DFT results

With r2SCAN, we obtain for an O atom (bonded to 3 In; 2.26 Å from the defect) at an O vacancy holding two H (charge +2; as one H on metal and a hydroxyl; the missing O was bonded to 4 In; nearest metals In at 2.1 Å, In at 2.2 Å, In at 2.3 Å, In at 2.3 Å and In at 3.4 Å) in non-crystalline In–Ga–Zn oxide with [In]:[Ga]:[Zn] = 10:1:1 (remark: not checked against measurements; a learned potential made the glass; without the cell's charged background, about 0.2 eV higher per unit of positive charge; with the core hole its sign may differ) an initial-state O 1s binding-energy shift (relative to its element's mean in the defect-free film) of 0.17 eV and an initial-state O 1s binding-energy shift (relative to the same atom without the defect) of 0.32 eV. With transition-state theory on HSE06-D3(BJ)//r2SCAN+rVV10, we obtain for the reaction O-H* + Ru(tmm)(CO)3 → O-Ru(CO)3(tmm·H)* (Ru(tmm)(CO)3 = tricarbonyl(trimethylenemethane)ruthenium) at a full inhibitor layer of trimethoxy(propyl)silane (bound by Si(nPr)(OMe)3 + H* → SiC5H13O2* + CH4O; 2.0 per nm²) on amorphous TiO2 surface with an OH density of 4.1 nm⁻² (at a gas pressure of 10 Pa, in a 1.46 nm² simulation cell) (remark: not checked against measurements; one patch of a glass that a learned potential made; the product can fall back, so it assumes a further step that takes 1 s; with estimated vibrations) a log10 of the net rate per site in s⁻¹, ignoring competing reactions (150 °C) of -19.3, a log10 of the net rate per site in s⁻¹, ignoring competing reactions (250 °C) of -15.8 and a log10 of the net rate per site in s⁻¹, ignoring competing reactions (350 °C) of -14.9. With r2SCAN on r2SCAN+rVV10 geometries, we obtain for a C atom (in C2H6N; bonded to 3 H and N; one of 2 alike) of the adsorbed product of the step Ti(NMe2)4 → Ti(NMe2)3* + NMe2* on Mo(110)-(2×1) with 0.5 ML of O in threefold hollow sites (θ = 0.89 nm⁻²) (remark: the product may have lower forms) a Bader charge of C (ground state) of 0.30 e, a Bader charge of C (with the core hole, counting its charge) of -0.76 e, an adsorbate's gain of Bader electrons with the core hole (which overstates the charge transfer) of 0.52 and a range of the initial-state C 1s shifts over the like atoms (highest less lowest) of 0.08 eV. Calculations on a titanium interstitial in 4H-carborundum (4H polytype, charge +2, spin 1, about C3v symmetry, nucleus: Ti with 6 C at 2.09 to 2.34 Å and 6 Si at 2.22 to 2.53 Å, part of the defect and with the most spin) with PBEsol on HSE06 geometries (remark: transition-metal guests' couplings missed their lab check; the orbital term is left out, and may be large) yield an axial ⁴⁷Ti hyperfine coupling b (A∥ = a + 2b) of 3.15 MHz. With r2SCAN, we obtain for the a fault with a vector of about [0.45 -0.41 0.5], which began as the Al-rich antiphase boundary on (2 1 0) with displacement vector 1/2[1 -1 1] in CsCl-type RuAl (remark: it slid to another displacement vector as it relaxed) an excess volume per area (against the perfect crystal with as many atoms) of 0.09 Å, a shortest Al-Al distance of 2.70 Å, a shortest Al-Ru distance of 2.50 Å and a shortest Ru-Ru distance of 2.61 Å. Calculations on an oxygen interstitial paired with a fluorine interstitial in zincblende Si0.5Ge0.5 (F-43m) (an ordered alloy, charge -1, Cs symmetry, local vibrational mode: the 6th highest of 7 found about its light atoms, in a phonon gap) with r2SCAN (remark: the defect has a further local mode, which wasn't calculated) yield an angle of the motion from a ⟨100⟩ direction (for the defect's F) of 25 degrees. With r2SCAN+rVV10, we obtain for the (101)-oriented surface of P21/c monoclinic HfO2 (with water at a chemical potential of -1.0 eV from a free molecule's energy at 0 K, lowest termination found) (remark: not checked against measurements) a water coverage of 4.9 H2O per nm². Calculations on Lu2Pt (Pnma) (r2SCAN structure, axes b < a < c) with r2SCAN + Boltzmann transport with a constant relaxation time (remark: this method missed its lab check on Hall coefficients for a constant mean free path; a component's sign depends on the scattering that is assumed; so anisotropic that a polycrystal's value can lie far from the mean) yield an ordinary weak-field Hall coefficient at 295 K (negative if electron-like) (field along a) of -2.54 ×10⁻¹⁰ m³/C, an ordinary weak-field Hall coefficient at 295 K (negative if electron-like) (field along b) of 3.26 ×10⁻¹⁰ m³/C, an ordinary weak-field Hall coefficient at 295 K (negative if electron-like) (field along c) of -0.644 ×10⁻¹⁰ m³/C and an ordinary weak-field Hall coefficient at 295 K (negative if electron-like) (averaged over directions) of 0.026 ×10⁻¹⁰ m³/C. With ωB97M-V/SMD//B3LYP-D4, we obtain for the second transition state in the aqueous cleavage of the Ge-O bond of Ge(OH)3-OGe(OH)3 (a cluster model of GeO2) by two HF (3 further explicit waters, etchant at 1 mol/L, its parts already together, associative path; at this point: H transfer) a Ge-O Wiberg bond order (bond to the leaving group) of 0.46, an intrinsic atomic orbital charge on the central Ge of 1.79 e and an intrinsic atomic orbital charge on the leaving O of -0.84 e. With rev-vdW-DF2, we obtain for lone strontium atom on a free-standing one-layer 1H-TaS2 membrane with one vacant S column (two S atoms missing) (at the relaxed adatom position) a Bader charge of Sr of 1.47 e, a Hirshfeld moment of Sr of 0.04 μB, a net spin moment of 0.96 μB, a shortest Sr-S distance of 2.95 Å and a shortest Sr-Ta distance of 3.36 Å. With harmonic transition-state theory on RPBE//rev-vdW-DF2, we obtain for the dissociation of adsorbed CH3CH into adsorbed CH3C and H on Co(0001) a log10 of the forward rate constant in s⁻¹ (200 °C) of 12.4, a log10 of the forward rate constant in s⁻¹ (300 °C) of 12.5, a log10 of the forward rate constant in s⁻¹ (400 °C) of 12.6 and a log10 of the backward rate constant in s⁻¹ (300 °C, per site at unit coverages) of 7.0. Calculations on the reaction SiO* → O* + Si* on Al/Rh-terminated RhAl(110) with harmonic transition-state theory on r2SCAN+rVV10//rev-vdW-DF2 (remark: the same calculation in rev-vdW-DF2 missed its lab check on barriers) yield a log10 of the forward rate constant in s⁻¹ (200 °C) of 5.2, a log10 of the forward rate constant in s⁻¹ (300 °C) of 6.5, a log10 of the forward rate constant in s⁻¹ (400 °C) of 7.5, a log10 of the backward rate constant in s⁻¹ (300 °C, per site at unit coverages) of 10.0 and a log10 of the reaction probability per collision from the gas (300 °C) of 0.0.